DFT results

| Formula | System | Method | Remark | Result |
|---|---|---|---|---|
| Gd-doped polar orthorhombic ZrO2 (Pca2₁) with Gd on 6.25% of cation sites and charge-compensating vacancies on 1.56% of O sites | (111) film, -2% biaxial strain, Zr30Gd2O63 SQS cell, single domain, axis 1 = long axis, axis 3 ∥ P (fluorite reference) | r²SCAN | not checked against measurements; the polar phase is strongly distorted | piezoelectric constant e33 0.19 C/m²; piezoelectric constant e31 0.47 C/m²; piezoelectric constant e32 -0.72 C/m²; piezoelectric constant e15 0.22 C/m²; piezoelectric constant e24 1.18 C/m² |
| Yb-substituted wurtzite GaN (25% cation-site substitution) | zero stress, one Ga36Yb12N48 special quasirandom structure (SQS), single-domain | LDA | not checked against measurements | piezoelectric constant e33 1.64 C/m²; piezoelectric constant e31 -0.61 C/m²; piezoelectric constant e15 -0.32 C/m²; piezoelectric constant e31,f of a clamped film -1.40 C/m² |
| polar orthorhombic (Pca21) ZrO2 with Ti on 12.5% of the cation sites | (111) film, 0% biaxial strain, Zr28Ti4O64 SQS cell, single domain, axis 1 = long axis, axis 3 ∥ P (fluorite reference) | r²SCAN | not checked against measurements | piezoelectric constant e33 -2.65 C/m²; piezoelectric constant e31 -4.67 C/m²; piezoelectric constant e32 -3.24 C/m²; piezoelectric constant e15 -0.63 C/m²; piezoelectric constant e24 0.70 C/m² |
| wurtzite AlN with La on 16.7% of the cation sites, with the dopants filling whole columns along c | stress-free, Al40La8N48 cell, single domain | r²SCAN | not checked against measurements | piezoelectric constant e33 0.86 C/m²; piezoelectric constant e31 -0.47 C/m²; piezoelectric constant e15 -0.52 C/m²; piezoelectric constant e31,f of a clamped film -0.69 C/m² |
| B-substituted wurtzite GaN (8.33% cation-site substitution) | single-domain (0001) epitaxial film, +1% biaxial strain, alloy modeled by one Ga44B4N48 SQS | GGA-PBEsol | not checked against measurements | piezoelectric constant e33 0.76 C/m²; piezoelectric constant e31 -0.29 C/m²; piezoelectric constant e15 -0.20 C/m²; piezoelectric constant e31,f of a clamped film -0.48 C/m² |
| In-substituted wurtzite AlN (8.33% cation-site substitution) | single-domain (0001) epitaxial film, +2% biaxial strain, alloy modeled by one Al44In4N48 SQS | r²SCAN | not checked against measurements | piezoelectric constant e33 1.77 C/m²; piezoelectric constant e31 -0.46 C/m²; piezoelectric constant e15 -0.19 C/m²; piezoelectric constant e31,f of a clamped film -1.02 C/m² |
| Cr-substituted wurtzite AlN (4.17% cation-site substitution) | zero stress, one Al46Cr2N48 special quasirandom structure (SQS), single-domain | HSE06 | not checked against measurements | piezoelectric constant e33 1.66 C/m²; piezoelectric constant e31 -0.61 C/m²; piezoelectric constant e15 -0.27 C/m²; piezoelectric constant e31,f of a clamped film -1.15 C/m² |
| HfO2:Zr in the polar orthorhombic phase at 75% cation substitution, the dopants filling adjacent (100) cation planes in turn | zero stress, Zr24Hf8O64 supercell, single domain, axis 1 ∥ long axis, axis 3 ∥ P (fluorite reference) | HSE06 | not checked against measurements | piezoelectric constant e33 -1.38 C/m²; piezoelectric constant e31 -1.96 C/m²; piezoelectric constant e32 -1.70 C/m²; piezoelectric constant e15 -0.32 C/m²; piezoelectric constant e24 0.62 C/m² |
| La-doped polar orthorhombic HfO2 (Pca2₁) with La on 12.5% of cation sites and charge-compensating vacancies on 3.12% of O sites | (111) film, 0% biaxial strain, Hf28La4O62 SQS cell, single domain, axis 1 = long axis, axis 3 ∥ P (fluorite reference) | r²SCAN | not checked against measurements | piezoelectric constant e33 -0.32 C/m²; piezoelectric constant e31 -1.16 C/m²; piezoelectric constant e32 -1.08 C/m²; piezoelectric constant e15 -0.23 C/m²; piezoelectric constant e24 0.57 C/m² |
| wurtzite AlN with La on 33.3% of the cation sites | (0001) film at -2% biaxial strain, one quasi-random Al32La16N48 cell, single domain | r2SCAN+rVV10 | not checked against measurements | piezoelectric constant e33 0.76 C/m²; piezoelectric constant e31 -0.86 C/m²; piezoelectric constant e15 -0.89 C/m²; piezoelectric constant e31,f of a clamped film -1.19 C/m² |
| wurtzite GaN with Zn on 4.17% of the cation sites and Zr on 4.17% of the cation sites | stress-free, one quasi-random Ga44Zn2Zr2N48 cell, single domain | HSE06 | not checked against measurements | piezoelectric constant e33 0.89 C/m²; piezoelectric constant e31 -0.43 C/m²; piezoelectric constant e15 -0.29 C/m²; piezoelectric constant e31,f of a clamped film -0.68 C/m² |
| wurtzite GaN alloyed with Be and Hf at 12.5% and 12.5% of the cation sites, respectively | zero stress, one Ga36Be6Hf6N48 special quasirandom structure (SQS), single-domain | HSE06 | not checked against measurements | piezoelectric constant e33 1.80 C/m²; piezoelectric constant e31 -0.56 C/m²; piezoelectric constant e15 -0.20 C/m²; piezoelectric constant e31,f of a clamped film -1.30 C/m² |
| Gd-doped polar orthorhombic Hf0.5Zr0.5O2 (Pca2₁) with Gd on 6.25% of cation sites and charge-compensating vacancies on 1.56% of O sites | (111) film, -2% biaxial strain, Hf15Zr15Gd2O63 SQS cell, single domain, axis 1 = long axis, axis 3 ∥ P (fluorite reference) | LDA | not checked against measurements | piezoelectric constant e33 -2.13 C/m²; piezoelectric constant e31 -0.60 C/m²; piezoelectric constant e32 -1.68 C/m²; piezoelectric constant e15 -0.02 C/m²; piezoelectric constant e24 0.82 C/m² |
| Bi-doped polar orthorhombic Hf0.5Zr0.5O2 (Pca2₁) with Bi on 18.8% of cation sites and charge-compensating vacancies on 4.69% of O sites | cell and ions relaxed to zero stress, single Hf13Zr13Bi6O61 SQS cell, single-domain state, 1 along the long axis, 3 along P measured from the fluorite phase | GGA-PBEsol | not checked against measurements; the polar phase is strongly distorted | piezoelectric constant e33 -0.21 C/m²; piezoelectric constant e31 -0.71 C/m²; piezoelectric constant e32 -1.80 C/m²; piezoelectric constant e15 -0.08 C/m²; piezoelectric constant e24 0.53 C/m² |
| Sr-doped polar orthorhombic ZrO2 (Pca2₁) with Sr on 3.12% of cation sites and charge-compensating vacancies on 1.56% of O sites | (001) film, +2% biaxial strain, Zr31SrO63 SQS cell, single domain, axis 1 = long axis, axis 3 ∥ P (fluorite reference) | LDA | not checked against measurements | piezoelectric constant e33 -2.24 C/m²; piezoelectric constant e31 -2.04 C/m²; piezoelectric constant e32 -1.99 C/m²; piezoelectric constant e15 -0.41 C/m²; piezoelectric constant e24 0.56 C/m² |
| Er-substituted wurtzite AlN (33.3% cation-site substitution) | zero stress, one Al32Er16N48 special quasirandom structure (SQS), single-domain | r²SCAN | not checked against measurements | piezoelectric constant e33 2.02 C/m²; piezoelectric constant e31 -0.74 C/m²; piezoelectric constant e15 -0.35 C/m²; piezoelectric constant e31,f of a clamped film -1.80 C/m² |